Calculated properties

Task: estimate the DD-r2SCAN result for a W-for-Hf substitution (WHf) in ordered Hf$_{0.5}$Zr$_{0.5}$O$_{2}$ (space group Pc, #7) (total magnetic moment 2 μB for q = -2 and 1 μB for q = -3) (remark: one charge is never the lowest (negative U); such values missed their lab check).
Answer: vertical optical ionization energy, electron to the conduction band, initial charge state -3 2.16 eV

Q: What does HISS give for the Zn–vacancy pair (ZnSi–VSi) in silicon-I (total spin moment of 1 μB in the -1 charge state and 2 μB in the -2 charge state, with a metastable structure in the -2 charge state) (remark: it has rearranged away from the named sites; the spin is unsure; such values missed their lab check)?
A: The photon energy of vertical emission on electron capture at charge -1, if radiative is 0.10 eV, the vertical optical ionization energy, electron to the conduction band, initial charge state -2 is 0.42 eV, the vertical photoluminescence energy for hole capture at charge -2 is 0.99 eV and the vertical photoionisation energy for hole release from charge state -1 is 1.32 eV.

Q: What does RPBE//rev-vdW-DF2 give for MoNF$_{3}$ adsorbed on the Mo/N-terminated (001) surface of β-Mo$_{2}$N (remark: the same calculation in rev-vdW-DF2 missed its lab check)?
A: The formation energy relative to Mo(s), HF(g), NH$_{3}$(g) and H$_{2}$(g) is -2.93 eV.

Task: estimate the r2SCAN-D4/SMD//B3LYP-D4 result for aq. H$_{2}$O$_{2}$ oxidation of GeH(SiH$_{3}$)(OH)-SiH$_{3}$ (Ge-Si bond, SiGe cluster model) (stepwise oxidative pathway, 1 M etchant, 3 added explicit waters) (remark: this method missed its lab check; ωB97M-V's barriers for Ge and SiGe are far above those from measured etch rates).
Answer: effective activation Gibbs energy at 25 °C (maximum rise above the lowest preceding minimum, reactants included) 69.1 kJ/mol and log10 of the reaction rate per bond in 1/s from the Eyring equation at 25 °C with 1 M etchant 0.7

Task: estimate the DFT-HSE06 result for interstitial hydrogen in amorphous indium gallium zinc oxide (In:Ga:Zn = 1:2:1) (number of atoms: 171, sample index: 8, Fermi level: CBM, reference: ½H$_{2}$) (remark: a learned potential made the glass; the activation energy is too high, to judge by measurements).
Answer: combined formation (lowest) and long-range migration energy, E$_{f}$ + E$_{b}$, in the +1 charge state 0.61 eV

Q: What does PBEsol (partly with r2SCAN force constants) + T-matrix and Boltzmann transport give for Te on C's site in 3C-SiC (space group F-43m) (charge +2, no free-carrier scattering) (remark: the same calculation in r2SCAN missed its lab check on dopants that give free carriers; the defect's scattering is probably a little low; may not be converged in the phonon mesh)?
A: The lattice thermal conductivity κ$_{L}$ (300 K, 1e17 defects/cm³) is 477 W/mK, the phonon thermal conductivity at 300 K and a defect density of 1 × 10¹⁸ cm⁻³ is 445 W/mK, the phononic thermal conductivity at 300 K with 1 × 10¹⁹ defects per cubic centimetre is 343 W/mK and the lattice heat conductivity for 1 × 10²⁰ defects per cubic centimetre at 300 K is 163 W/mK.

Task: estimate the r2SCAN+rVV10 result for (2,4-dimethylpentadienyl)(ethylcyclopentadienyl)ruthenium adsorbed on TiN(111), with a full layer of O in the places of the next N (molecularly adsorbed at 1.08 per nm²) (remark: an idealized termination; a bond of the surface opens).
Answer: Bader net charge on the adsorbed molecule or its fragments 0.27 e and Φ(with adsorbate) − Φ(without adsorbate) -3.59 eV

Task: estimate the r2SCAN+rVV10 result for one strontium atom on an unsupported hexagonal BN monolayer with a 21.8° tilt boundary of five- and seven-membered rings, with B-B bonds (adatom arriving from the upper side, at its relaxed position) (remark: this method missed its lab check).
Answer: height relative to the layer mid-plane (negative below) 2.70 Å

Q: What does a collision-limit estimate on r2SCAN-D4//PBE0-D3(BJ) give for the gas-phase reaction La(OAc)3 → La(OAc)2 + OAc (remark: not checked against measurements; the functionals disagree widely)?
A: The maximum possible log10 k∞ at 200 °C, k∞ in s⁻¹ is -40.5, the maximum possible log10 k∞ at 300 °C, k∞ in s⁻¹ is -30.1 and the maximum possible log10 k∞ at 400 °C, k∞ in s⁻¹ is -22.7.

Q: What does LAK give for NbCoSi (space group Pnma, #62) (r2SCAN cell and atomic positions, with c > a > b)?
A: The ρ₀λ product along a (constant mean free path approximation) is 66.2 ×10⁻¹⁶ Ω m², the ρ₀λ product along b (constant mean free path approximation) is 33.9 ×10⁻¹⁶ Ω m², the ρ₀λ product along c (constant mean free path approximation) is 42.7 ×10⁻¹⁶ Ω m² and the product of bulk resistivity and electron mean free path ρ$_{0λ}$ (constant λ, conductivity averaged over directions) is 44.1 ×10⁻¹⁶ Ω m².

Q: What does PBEsol ΔSCF on HSE06 geometries give for an In atom (bonded to 5 O at 2.19 to 2.35 Å and 1 Ga at 2.96 Å; 1.9 Å from the defect's centre; 4.7 Å into the amorphous InGaZnO4 from the interface) at an O vacancy (charge 0; 6.5 Å into the amorphous InGaZnO4 from the interface) in a stack of amorphous HfO$_{2}$ on an amorphous InGaZnO$_{4}$ substrate (remark: atoms' shifts narrowly missed their lab check; one small model of the interface)?
A: The ΔBE(In 3d) vs. the interior mean of defect-free amorphous InGaZnO$_{4}$ is -0.04 eV, the initial-state contribution to the In 3d core-level shift relative to the mean line position inside defect-free amorphous InGaZnO$_{4}$ is 0.32 eV and the final-state contribution to the In 3d core-level shift relative to the mean line inside defect-free amorphous InGaZnO$_{4}$ is -0.36 eV.

Task: estimate the PBEsol on rescaled r2SCAN geometries result for a freestanding NW (wire axis ∥ [100], D = 0.86 nm) of nickel disilicide (space group Fm-3m, #225) (24 atoms/cell, cell formula Ni$_{8}$Si$_{16}$, 300 K, I ∥ wire axis) (remark: not checked against measurements; run without spin, though it may be magnetic).
Answer: ballistic conductance for a Fermi level shift of -0.2 eV 4.06 G₀, ballistic conductance for a Fermi level shift of -0.1 eV 5.02 G₀, ballistic conductance for a Fermi level shift of +0.1 eV 6.81 G₀ and ballistic conductance for a Fermi level shift of +0.2 eV 6.62 G₀

Q: What does DD-PBE0 on r2SCAN geometries give for interstitially incorporated Cu in amorphous GeO$_{2}$ (charge: +1, configurational average over supercells) (remark: not checked against measurements; a learned potential made the glass)?
A: The barrier for 10 Å migration out of its deepest site is 0.71 eV.

Task: estimate the harmonic transition-state theory on r2SCAN+rVV10//rev-vdW-DF2 result for the H-elimination step cyclo[C(CH$_{2}$)CHCHCHCH]* → cyclo[C(CH)CHCHCHCH]* + H* on an Ru(0001) slab (remark: the same calculation in rev-vdW-DF2 missed its lab check on barriers).
Answer: log10(k$_{f}$/s⁻¹) at 200 °C 7.2, log10(k$_{f}$/s⁻¹) at 300 °C 8.3, log10(k$_{f}$/s⁻¹) at 400 °C 9.0, common logarithm of the rate constant of the back reaction in s⁻¹ per site, at 300 °C and unit coverages 7.7 and log10 of the probability of reaction per surface impingement from the gas at 300 °C 0.0

Task: estimate the PBEsol (partly with r2SCAN force constants) + T-matrix and Boltzmann transport result for Na on Zn's site in ZnInGaO4 (space group R3m) (ordered model, charge -1, no free-carrier scattering, 1e20 defects/cm³, averaged over directions) (remark: the same calculation in r2SCAN missed its lab check on dopants that give free carriers; the change in the bonds probably reaches beyond the atoms calculated; the real, disordered material conducts heat much less well).
Answer: κ$_{lat}$ at 300 K with the defects modeled as pure mass disorder 22.1 W/mK

Q: What does LAK ΔSCF on r2SCAN geometries give for an amorphous mixed oxide of indium, gallium and zinc in the atomic proportions 1:1:4 (no defects) (remark: such values missed their lab check; a learned potential made the glass)?
A: The change in the mean binding-energy difference O 1s less Ga 2p (relative to crystalline β-Ga2O3, mean over 4 quenched samples) is -0.26 eV, the change in the mean binding-energy difference O 1s less Ga 2p (relative to crystalline β-Ga2O3, lowest of 4 quenched samples) is -0.44 eV, the change in the mean binding-energy difference O 1s less Ga 2p (relative to crystalline β-Ga2O3, highest of 4 quenched samples) is -0.16 eV, the 1σ spread of the change in the mean binding energy difference (O 1s − Ga 2p) across 4 quenched samples is 0.13 eV, the change in the mean binding-energy difference O 1s less In 3d (relative to crystalline In2O3, mean over 4 quenched samples) is 0.13 eV and the change in the mean binding-energy difference O 1s less In 3d (relative to crystalline In2O3, lowest of 4 quenched samples) is 0.03 eV.